orthorhombic NaAuO2 (sodium aurate) (space group Cmcm) by r2SCAN with spin–orbit coupling -> energy separation of the spin-split valence bands 0.00 meV, α (VB spin splitting) 0.00 eV Å, SOC-induced conduction-band spin splitting 0.00 meV, spin-splitting parameter α of the conduction band 0.00 eV Å
rhombohedral B2CeCs2O6 (space group R-3m) by r2SCAN with spin–orbit coupling -> energy separation of the spin-split valence bands 0.00 meV, α (VB spin splitting) 0.00 eV Å, SOC-induced conduction-band spin splitting 0.00 meV, spin-splitting parameter α of the conduction band 0.00 eV Å
orthorhombic La2O7ScTa (space group Imma) by r2SCAN with spin–orbit coupling -> energy separation of the spin-split valence bands 0.00 meV, α (VB spin splitting) 0.00 eV Å, SOC-induced conduction-band spin splitting 0.00 meV, spin-splitting parameter α of the conduction band 0.00 eV Å
orthorhombic NiPaRbSe3 (space group Cmcm) by r2SCAN with spin–orbit coupling -> energy separation of the spin-split valence bands 0.00 meV, α (VB spin splitting) 0.00 eV Å, SOC-induced conduction-band spin splitting 0.00 meV, spin-splitting parameter α of the conduction band 0.00 eV Å
orthorhombic BrClI2 (space group Cmc21) by r2SCAN with spin–orbit coupling -> energy separation of the spin-split valence bands 140 meV, SOC-induced conduction-band spin splitting 61 meV
monoclinic Na2O6PtRh2 (space group C2/m) by r2SCAN with spin–orbit coupling -> energy separation of the spin-split valence bands 0.00 meV, α (VB spin splitting) 0.00 eV Å, SOC-induced conduction-band spin splitting 0.00 meV, spin-splitting parameter α of the conduction band 0.00 eV Å
orthorhombic BiK2MoO8P (space group Ibca) by r2SCAN with spin–orbit coupling -> energy separation of the spin-split valence bands 0.00 meV, α (VB spin splitting) 0.00 eV Å, SOC-induced conduction-band spin splitting 0.00 meV, spin-splitting parameter α of the conduction band 0.00 eV Å
triclinic C34H32N2S2 (space group P-1) by r2SCAN with spin–orbit coupling -> energy separation of the spin-split valence bands 0.00 meV, α (VB spin splitting) 0.00 eV Å, SOC-induced conduction-band spin splitting 0.00 meV, spin-splitting parameter α of the conduction band 0.00 eV Å
triclinic Pb4Zr3TiO12 (PZT 75/25) (space group P1) by r2SCAN with spin–orbit coupling -> energy separation of the spin-split valence bands 10 meV, α (VB spin splitting) 0.31 eV Å, SOC-induced conduction-band spin splitting 14 meV, spin-splitting parameter α of the conduction band 0.31 eV Å
monoclinic C11H10BrNO2 (space group P21) by r2SCAN with spin–orbit coupling -> energy separation of the spin-split valence bands 1 meV, SOC-induced conduction-band spin splitting 0.00 meV
triclinic C30H12F6N2O2S4 (space group P-1) by r2SCAN with spin–orbit coupling -> energy separation of the spin-split valence bands 0.00 meV, α (VB spin splitting) 0.00 eV Å, SOC-induced conduction-band spin splitting 0.00 meV, spin-splitting parameter α of the conduction band 0.00 eV Å
Rb3VO2S2 (space group Fmm2) by r2SCAN with spin–orbit coupling -> energy separation of the spin-split valence bands 0.00 meV, SOC-induced conduction-band spin splitting 0.00 meV
monoclinic Al2Ca3O8Ti (space group P21) by r2SCAN with spin–orbit coupling -> energy separation of the spin-split valence bands 0.00 meV, SOC-induced conduction-band spin splitting 0.00 meV
trigonal Al3Ge2O14SbSr3 (space group P321) by r2SCAN with spin–orbit coupling -> energy separation of the spin-split valence bands 12 meV, SOC-induced conduction-band spin splitting 0.00 meV
HgCdS2 (space group P-4m2) by r2SCAN with spin–orbit coupling -> energy separation of the spin-split valence bands 0.00 meV, α (VB spin splitting) 0.17 eV Å, SOC-induced conduction-band spin splitting 0.00 meV, spin-splitting parameter α of the conduction band 0.14 eV Å
Tl2O2BrCl (space group Pmm2) by r2SCAN with spin–orbit coupling -> energy separation of the spin-split valence bands 0.00 meV, α (VB spin splitting) 0.07 eV Å, SOC-induced conduction-band spin splitting 5 meV, spin-splitting parameter α of the conduction band 0.30 eV Å
hexagonal Ca3GaN3 (space group P63/m) by r2SCAN with spin–orbit coupling -> energy separation of the spin-split valence bands 0.00 meV, α (VB spin splitting) 0.00 eV Å, SOC-induced conduction-band spin splitting 0.00 meV, spin-splitting parameter α of the conduction band 0.00 eV Å
C14H8Cl2O2 (space group P2/c) by r2SCAN with spin–orbit coupling -> energy separation of the spin-split valence bands 0.00 meV, α (VB spin splitting) 0.00 eV Å, SOC-induced conduction-band spin splitting 0.00 meV, spin-splitting parameter α of the conduction band 0.00 eV Å
monoclinic HgI4In2Sn (space group C2/m) by r2SCAN with spin–orbit coupling -> energy separation of the spin-split valence bands 0.00 meV, α (VB spin splitting) 0.00 eV Å, SOC-induced conduction-band spin splitting 0.00 meV, spin-splitting parameter α of the conduction band 0.00 eV Å
orthorhombic Al2K3Sb3 (space group Cmcm) by r2SCAN with spin–orbit coupling -> energy separation of the spin-split valence bands 0.00 meV, α (VB spin splitting) 0.00 eV Å, SOC-induced conduction-band spin splitting 0.00 meV, spin-splitting parameter α of the conduction band 0.00 eV Å
C20H14N4O4 (space group P-1) by r2SCAN with spin–orbit coupling -> energy separation of the spin-split valence bands 0.00 meV, α (VB spin splitting) 0.00 eV Å, SOC-induced conduction-band spin splitting 0.00 meV, spin-splitting parameter α of the conduction band 0.00 eV Å
orthorhombic Cl4Cu2KLi (space group I222) by r2SCAN with spin–orbit coupling -> energy separation of the spin-split valence bands 0.00 meV, α (VB spin splitting) 0.06 eV Å, SOC-induced conduction-band spin splitting 0.00 meV
hexagonal AgAs2CuSr2 (space group P-6m2) by r2SCAN with spin–orbit coupling -> energy separation of the spin-split valence bands 0.00 meV, SOC-induced conduction-band spin splitting 0.00 meV
monoclinic C2H2F5N3S (space group P21/c) by r2SCAN with spin–orbit coupling -> energy separation of the spin-split valence bands 0.00 meV, α (VB spin splitting) 0.00 eV Å, SOC-induced conduction-band spin splitting 0.00 meV, spin-splitting parameter α of the conduction band 0.00 eV Å